{"formula": "monoclinic zirconium dioxide", "sg": "P21/c, #14", "case": "(C_O–Ti_Zr) defect complex, charge -1, spin 1/2, on the O site with 4 Zr at a mean 2.21 Å, about C1 symmetry, nucleus: Zr with 6 O at 2.04 to 2.30 Å and 1 C at 2.35 Å, 2.35 Å from the atom with the most spin", "xc": "r2SCAN on HSE06 geometries", "remark": "hardly checked against measurements for such a metal; this charge is never the stable one; the isotropic part lacks core polarization; in a test radical the isotropic part was over 25% off the all-electron value", "anisotropic component (A∥ − A_iso)/2 of the ⁹¹Zr hyperfine tensor [MHz]": -15.0}